{"formula": "gaseous TeO2Br⁺", "case": "singlet, rearranged, cation of: bromodioxotellurium", "xc": "ωB97X-D3(BJ)", "Hirshfeld atomic charge of Te [e]": 0.96, "Hirshfeld charge per O atom [e]": -0.07, "Hirshfeld atomic charge of Br [e]": 0.19}
{"formula": "gaseous TeOCl2⁺", "case": "doublet, cation of: dichlorooxotellurium", "xc": "ωB97X-D3(BJ)", "Hirshfeld atomic charge of Te [e]": 0.89, "Hirshfeld atomic charge of O [e]": -0.05, "Hirshfeld charge per Cl atom [e]": 0.08, "Hirshfeld spin density on Te": 0.04, "Hirshfeld spin density on O": 0.91, "Hirshfeld spin population on each Cl atom": 0.03}
{"formula": "gaseous TeI2⁺", "case": "doublet, cation of: tellurium diiodide", "xc": "ωB97X-D3(BJ)", "Hirshfeld atomic charge of Te [e]": 0.53, "Hirshfeld charge per I atom [e]": 0.24, "Hirshfeld spin density on Te": 0.64, "Hirshfeld spin population on each I atom": 0.18}
{"formula": "gaseous Te(tBu)F⁺", "case": "doublet, cation of: (tert-butyl)fluorotellurium", "xc": "ωB97X-D3(BJ)", "Hirshfeld atomic charge of Te [e]": 0.83, "net charge on the tert-butyl ligand from Hirshfeld population analysis [e]": 0.30, "Hirshfeld atomic charge of F [e]": -0.13, "Hirshfeld spin density on Te": 0.86, "Hirshfeld spin population on the tert-butyl ligand": 0.06, "Hirshfeld spin density on F": 0.07}
{"formula": "gaseous Te(OMe)2", "case": "name: dimethoxotellurium", "xc": "ωB97X-D3(BJ)", "Hirshfeld atomic charge of Te [e]": 0.34, "Hirshfeld charge per OMe ligand [e]": -0.17}
{"formula": "gaseous Te(SiH3)Cl⁺", "case": "doublet, cation of: chloro(silyl)tellurium", "xc": "ωB97X-D3(BJ)", "Hirshfeld atomic charge of Te [e]": 0.60, "Hirshfeld charge on SiH3 [e]": 0.33, "Hirshfeld atomic charge of Cl [e]": 0.07, "Hirshfeld spin density on Te": 0.81, "SiH3 group spin population (Hirshfeld)": 0.05, "Hirshfeld spin density on Cl": 0.14}
{"formula": "gaseous Te(NCO)2⁺", "case": "doublet, cation of: bis(isocyanato)tellurium", "xc": "ωB97X-D3(BJ)", "Hirshfeld atomic charge of Te [e]": 0.92, "least positive Hirshfeld charge on one isocyanato ligand [e]": 0.03, "most positive Hirshfeld charge on one isocyanato ligand [e]": 0.05, "Hirshfeld spin density on Te": 0.69, "lowest Hirshfeld spin population on one isocyanato ligand": 0.15, "highest Hirshfeld spin population on one isocyanato ligand": 0.16}
{"formula": "gaseous Te(tBu)", "case": "name: (tert-butyl)tellurium", "xc": "ωB97X-D3(BJ)", "Hirshfeld atomic charge of Te [e]": 0.01, "net charge on the tert-butyl ligand from Hirshfeld population analysis [e]": -0.01, "Hirshfeld spin density on Te": 0.94, "Hirshfeld spin population on the tert-butyl ligand": 0.06}
{"formula": "gaseous TeCl(NHMe)", "case": "name: chloro(methylamido)tellurium", "xc": "ωB97X-D3(BJ)", "Hirshfeld atomic charge of Te [e]": 0.25, "Hirshfeld atomic charge of Cl [e]": -0.20, "Hirshfeld charge on the methylamido ligand [e]": -0.05}
{"formula": "gaseous TeOCl2", "case": "name: dichlorooxotellurium", "xc": "ωB97X-D3(BJ)", "Hirshfeld atomic charge of Te [e]": 0.66, "Hirshfeld atomic charge of O [e]": -0.40, "Hirshfeld charge per Cl atom [e]": -0.13}
{"formula": "gaseous TeCl(NEtMe)", "case": "name: chloro(ethylmethylamido)tellurium", "xc": "ωB97X-D3(BJ)", "Hirshfeld atomic charge of Te [e]": 0.24, "Hirshfeld atomic charge of Cl [e]": -0.21, "net charge on the NEtMe moiety from Hirshfeld population analysis [e]": -0.03}
{"formula": "gaseous TeCl(NH2)⁺", "case": "doublet, cation of: amidochlorotellurium", "xc": "ωB97X-D3(BJ)", "Hirshfeld atomic charge of Te [e]": 0.77, "Hirshfeld atomic charge of Cl [e]": 0.06, "total Hirshfeld charge of the coordinated NH2 group [e]": 0.17, "Hirshfeld spin density on Te": 0.65, "Hirshfeld spin density on Cl": 0.07, "Hirshfeld spin population of the amido group": 0.28}